DFT results

Ba2InSnAs (P21/m) by MACE-MPA-0 (machine-learned potential) -> Voigt–Reuss–Hill shear modulus 11.38 GPa, VRH Young's modulus 29.10 GPa, polycrystalline Poisson's ratio ν (Hill average) 0.279, polycrystalline longitudinal sound velocity 2.722 km/s, S-wave velocity of the polycrystalline material 1.507 km/s, θD from elastic constants 147.8 K
monoclinic ordered Si₀.₅Ge₂.₅C₂ (Cm) by PET-OMat-S (machine-learned potential) -> Voigt–Reuss–Hill shear modulus 108.6 GPa, VRH Young's modulus 258.5 GPa, ω_max(Γ) of the simulation cell 742.4 cm-1, mixing energy relative to Ge₃C₂ and Si₃C₂ in the Imm2 structure -20.41 meV/atom, polycrystalline Poisson's ratio ν (Hill average) 0.190, estimated Vickers hardness (empirical correlation) 16.40 GPa